Zn3Cd4Te7 [R3m]
functional: PET-OMat-S (machine-learned potential)
arithmetic mean of the Voigt and Reuss shear moduli: 15.66 GPa
VRH Young's modulus: 41.17 GPa
single-crystal elastic constant C11: 60.07 GPa
single-crystal elastic constant C12: 25.57 GPa
single-crystal elastic constant C13: 22.76 GPa
single-crystal elastic constant C33: 70.23 GPa

V3TiC2N2 [I4/mmm]
functional: PET-MAD-S 1.6 (machine-learned potential)
arithmetic mean of the Voigt and Reuss shear moduli: 134.2 GPa
VRH Young's modulus: 341.5 GPa
single-crystal elastic constant C11: 550.6 GPa
single-crystal elastic constant C12: 101.5 GPa
single-crystal elastic constant C13: 104.5 GPa
single-crystal elastic constant C33: 530.3 GPa

Sn3Ge3Se2S2Te2 [Cm]
functional: PET-OMAD-S (machine-learned potential)
arithmetic mean of the Voigt and Reuss shear moduli: 20.14 GPa
VRH Young's modulus: 51.71 GPa
highest Gamma-point phonon wavenumber of the calculated cell: 209.3 cm-1
alloy formation enthalpy from the Cm parent compounds Sn3Ge3Se4Te2 and Sn3Ge3S4Te2: -2.705 meV per atom
ν_H: 0.284
polycrystalline longitudinal sound velocity: 3.375 km s⁻¹

AlAgSeTe [I2_12_12_1]
functional: PET-OMAD-S (machine-learned potential)
arithmetic mean of the Voigt and Reuss shear moduli: 15.46 GPa
VRH Young's modulus: 42.11 GPa
ν_H: 0.362
polycrystalline longitudinal sound velocity: 3.685 km s⁻¹
aggregate shear-wave velocity V_S: 1.714 km s⁻¹
elastic-constant Debye temperature T_D: 191.7 K

NbIO4F2 [P1]
functional: r2SCAN+D3(BJ)
arithmetic mean of the Voigt and Reuss shear moduli: 24.26 GPa
VRH Young's modulus: 55.65 GPa
highest Gamma-point phonon wavenumber of the calculated cell: 928.4 cm-1
ν_H: 0.147
polycrystalline longitudinal sound velocity: 3.596 km s⁻¹
aggregate shear-wave velocity V_S: 2.313 km s⁻¹

Zn3Mg2O5 [I-4m2]
functional: rigid-ion Morse (force field)
arithmetic mean of the Voigt and Reuss shear moduli: 34.59 GPa
VRH Young's modulus: 95.79 GPa
single-crystal elastic constant C11: 207.4 GPa
single-crystal elastic constant C12: 78.58 GPa
single-crystal elastic constant C13: 129.6 GPa
single-crystal elastic constant C33: 156.3 GPa

Mg2Si2AsP3 [C2]
functional: PET-OMAD-S (machine-learned potential)
arithmetic mean of the Voigt and Reuss shear moduli: 27.12 GPa
VRH Young's modulus: 71.99 GPa
highest Gamma-point phonon wavenumber of the calculated cell: 473.3 cm-1
alloy formation enthalpy from the I-42d parent compounds MgSiP2 and MgSiAs2: 1.224 meV per atom
ν_H: 0.327
polycrystalline longitudinal sound velocity: 6.307 km s⁻¹

HgZn2CdSe3Te [Cm]
functional: PET-OMAD-S (machine-learned potential)
arithmetic mean of the Voigt and Reuss shear moduli: 18.62 GPa
VRH Young's modulus: 49.87 GPa
highest Gamma-point phonon wavenumber of the calculated cell: 201.8 cm-1
alloy formation enthalpy from the Cm parent compounds CdZn3Se3Te and CdHg3Se3Te: 0.584 meV per atom
ν_H: 0.339
polycrystalline longitudinal sound velocity: 3.488 km s⁻¹